crystal	space group	system	theory	remark	result
tetragonal pentamolybdenum trisilicide	I4/mcm	r2SCAN structure	DFT (r2SCAN)	-	G/A (ballistic) across (001) 0.432 ×10¹⁵ S/m²; G/A (ballistic) across (100) 0.496 ×10¹⁵ S/m²; G/A (ballistic) across (110) 0.464 ×10¹⁵ S/m²; G/A (ballistic) across (101) 0.449 ×10¹⁵ S/m²; G/A (ballistic) across (111) 0.456 ×10¹⁵ S/m²
HfVP	Pnma	r2SCAN structure, axes b < a < c	r2SCAN with spin–orbit coupling	-	G/A (ballistic) across (111) 0.296 ×10¹⁵ S/m²
CaPd2P2	I4/mmm	-	DFT (r2SCAN)	not checked against measurements	G/A (ballistic) across (001) 0.661 ×10¹⁵ S/m²; G/A (ballistic) across (100) 0.486 ×10¹⁵ S/m²; G/A (ballistic) across (110) 0.501 ×10¹⁵ S/m²; G/A (ballistic) across (101) 0.534 ×10¹⁵ S/m²; G/A (ballistic) across (111) 0.515 ×10¹⁵ S/m²; ⟨G/A⟩ in the ballistic limit, averaged over all plane normals 0.567 ×10¹⁵ S/m²
CaIr2B2	Fddd	r2SCAN structure, axes a < b < c	r2SCAN with spin–orbit coupling	-	G/A (ballistic) across (001) 0.114 ×10¹⁵ S/m²; G/A (ballistic) across (100) 0.148 ×10¹⁵ S/m²; G/A (ballistic) across (010) 0.232 ×10¹⁵ S/m²; G/A (ballistic) across (110) 0.179 ×10¹⁵ S/m²; G/A (ballistic) across (101) 0.158 ×10¹⁵ S/m²; G/A (ballistic) across (011) 0.199 ×10¹⁵ S/m²
Na5Sn2	R-3m	r2SCAN structure	r2SCAN with spin–orbit coupling	-	G/A (ballistic) across (0001) 0.168 ×10¹⁵ S/m²; G/A (ballistic) across (10-10) 0.228 ×10¹⁵ S/m²; G/A (ballistic) across (11-20) 0.226 ×10¹⁵ S/m²; G/A (ballistic) across (10-11) 0.228 ×10¹⁵ S/m²
CrB-type HfNi	-	r2SCAN structure, axes a < c < b	DFT (PBEsol)	-	G/A (ballistic) across (111) 0.560 ×10¹⁵ S/m²
CaPt2	P63/mmc	r2SCAN structure	DFT (PBEsol)	-	G/A (ballistic) across (0001) 0.341 ×10¹⁵ S/m²; G/A (ballistic) across (10-10) 0.368 ×10¹⁵ S/m²; G/A (ballistic) across (11-20) 0.385 ×10¹⁵ S/m²; G/A (ballistic) across (10-11) 0.377 ×10¹⁵ S/m²
Zr6PtSb2	P-62m	r2SCAN structure	r2SCAN with spin–orbit coupling	-	G/A (ballistic) across (0001) 0.713 ×10¹⁵ S/m²; G/A (ballistic) across (10-10) 0.196 ×10¹⁵ S/m²; G/A (ballistic) across (11-20) 0.197 ×10¹⁵ S/m²; G/A (ballistic) across (10-11) 0.634 ×10¹⁵ S/m²
beta-Ta2H	C222	r2SCAN structure, axes a < b < c	hybrid DFT (HSE06)	-	G/A (ballistic) across (001) 0.725 ×10¹⁵ S/m²; G/A (ballistic) across (100) 0.888 ×10¹⁵ S/m²; G/A (ballistic) across (010) 0.738 ×10¹⁵ S/m²; G/A (ballistic) across (110) 0.819 ×10¹⁵ S/m²; G/A (ballistic) across (101) 0.828 ×10¹⁵ S/m²; G/A (ballistic) across (011) 0.783 ×10¹⁵ S/m²
strontium subnitride	R-3m	r2SCAN structure	LAK	without dispersion, so weakly bound layers or chains may lie too far apart	G/A (ballistic) across (0001) 0.0717 ×10¹⁵ S/m²; G/A (ballistic) across (10-10) 0.249 ×10¹⁵ S/m²; G/A (ballistic) across (11-20) 0.251 ×10¹⁵ S/m²; G/A (ballistic) across (10-11) 0.247 ×10¹⁵ S/m²
Sr	Im-3m	r2SCAN structure	DFT (r2SCAN)	-	G/A (ballistic) across (001) 0.297 ×10¹⁵ S/m²; G/A (ballistic) across (110) 0.284 ×10¹⁵ S/m²; G/A (ballistic) across (111) 0.282 ×10¹⁵ S/m²
SrZnSb2	Pnma	r2SCAN structure, axes b < c < a	r2SCAN with spin–orbit coupling	without dispersion, so weakly bound layers or chains may lie too far apart; its Fermi surface is small, so slight doping could change this greatly	G/A (ballistic) across (001) 0.0153 ×10¹⁵ S/m²; G/A (ballistic) across (100) 0.0162 ×10¹⁵ S/m²; G/A (ballistic) across (010) 0.0165 ×10¹⁵ S/m²; G/A (ballistic) across (110) 0.0165 ×10¹⁵ S/m²; G/A (ballistic) across (101) 0.0153 ×10¹⁵ S/m²; G/A (ballistic) across (011) 0.0149 ×10¹⁵ S/m²
lead	Fm-3m	r2SCAN structure	hybrid DFT (HSE06)	-	G/A (ballistic) across (001) 0.964 ×10¹⁵ S/m²; G/A (ballistic) across (110) 0.872 ×10¹⁵ S/m²; G/A (ballistic) across (111) 0.921 ×10¹⁵ S/m²
CaPtSi	Pnma	r2SCAN structure, axes b < a < c	DFT (r2SCAN)	-	G/A (ballistic) across (001) 0.423 ×10¹⁵ S/m²; G/A (ballistic) across (100) 0.375 ×10¹⁵ S/m²; G/A (ballistic) across (010) 0.552 ×10¹⁵ S/m²; G/A (ballistic) across (110) 0.510 ×10¹⁵ S/m²; G/A (ballistic) across (101) 0.430 ×10¹⁵ S/m²; G/A (ballistic) across (011) 0.540 ×10¹⁵ S/m²
LaMgAg	P-62m	r2SCAN structure	r2SCAN with spin–orbit coupling	-	G/A (ballistic) across (0001) 0.562 ×10¹⁵ S/m²; G/A (ballistic) across (10-10) 0.353 ×10¹⁵ S/m²; G/A (ballistic) across (11-20) 0.358 ×10¹⁵ S/m²; G/A (ballistic) across (10-11) 0.521 ×10¹⁵ S/m²
silver(I,III) oxide	P4_2/mmc	r2SCAN structure	DFT (PBEsol)	-	G/A (ballistic) across (001) 0.522 ×10¹⁵ S/m²; G/A (ballistic) across (100) 0.356 ×10¹⁵ S/m²; G/A (ballistic) across (110) 0.370 ×10¹⁵ S/m²; G/A (ballistic) across (101) 0.435 ×10¹⁵ S/m²; G/A (ballistic) across (111) 0.416 ×10¹⁵ S/m²